With r2SCAN+rVV10, we obtain for SrS(100) deposited on SiGe(110) an ideal work of separation of 0.512 J m-2, a minimum distance across the interface d_min of 2.29 Å and an interface dipole Δ of -2.43 eV.
With r2SCAN+rVV10, we obtain for Sb2Te(0001) deposited on InGaN2(010) [wurtzite (10-10)] (remark: this method failed a lab check: work of separation) an ideal work of separation of 0.840 J m-2.
Calculations on Cr on CdS(10-10) with r2SCAN meta-GGA yield an interface energy of 1.07 J m-2.
With r2SCAN+rVV10 with HSE06 band edges, we obtain for Sn(101) deposited on KPrO2(10-14), fit 3 (remark: this method failed a lab check: a barrier's change between two metals on one substrate; 4f levels left out) an n-type Schottky barrier height of 2.33 eV and a p-type Schottky barrier height of 2.70 eV.
With a dielectric-dependent hybrid + SOC, we obtain for KTa0.5Nb0.5O3/Y0.5Bi0.5Al0.25Sc0.75O3 on GdScO3(001) a VBM of the first layer relative to the second layer of -1.03 eV, a theoretical E_g(first layer) of 3.33 eV and a theoretical E_g(second layer) of 4.06 eV.
With r2SCAN+rVV10, we obtain for SrHg(111) deposited on CaMg2As2(0001) a minimum distance across the interface d_min of 2.80 Å and an interface dipole Δ of -0.0420 eV.
Calculations on NbAs2(20-1) deposited on Ba3As14(001) with r2SCAN+rVV10 (remark: this method failed a lab check: work of separation) yield an ideal work of separation of 0.853 J m-2.
Calculations on HfSeS on ZrS2 with HSE06 with r2SCAN's spin-orbit shift yield a theoretical E_g(bottom layer) of 1.98 eV and a theoretical E_g(top layer) of 1.41 eV.
Calculations on LiPuAs2 (P2_1/m) with r2SCAN meta-GGA yield an exothermicity of the reaction with Mg(s) of 1.47 eV per Mg atom and a first-step mass gain due to Mg uptake of 6.1 %.
With r2SCAN+rVV10, we obtain for In(101) deposited on NbSi2(0001), fit 3 an ideal work of separation of 1.93 J m-2, a minimum distance across the interface d_min of 2.64 Å and a ΔΦ (film relative to the substrate) of -0.167 eV.
With r2SCAN+rVV10, we obtain for YSi(111) deposited on BaGeO3(001) a minimum distance across the interface d_min of 2.24 Å and an interface dipole Δ of 2.00 eV.
Calculations on TlCl(100) on a La4Ti3O12(10-14) substrate with r2SCAN+rVV10 with HSE06 band edges yield a VBM of the film relative to the substrate of 1.37 eV and a CBM of the film relative to the substrate of -0.862 eV.
With r2SCAN with HSE06's edges, we obtain for ZrSi2O6 (C2/c) (partner: Zn(0001), face: (1 1 0)) an electron SBH on Zn(0001) (r2SCAN, HSE06-corrected band edges) of 2.52 eV and a hole Schottky barrier at the interface with zinc (0001) from r2SCAN using HSE06 band edges of 4.26 eV.
Calculations on NbSi2 on Ge(100) with r2SCAN meta-GGA yield an interface energy of 1.51 J m-2.
Calculations on Fd-3m Ge(110) on P3121 BaZnO2(01-12) with r2SCAN+rVV10 yield an ideal work of separation of 1.49 J m-2, a minimum distance across the interface d_min of 1.83 Å and an interface dipole Δ of 1.98 eV.
With r2SCAN+rVV10 with HSE06 band edges, we obtain for KF(100) on a LaN(100) substrate, fit 2 a VBM of the film relative to the substrate of -5.13 eV and a CBM of the film relative to the substrate of 2.63 eV.